Calculated properties

rhombohedral beryllium orthosilicate (#148); DFT (PBEsol); formation energy from the elements: -2.8 eV per atom [observed: formation enthalpy = -2117 kJ/mol (298 K)]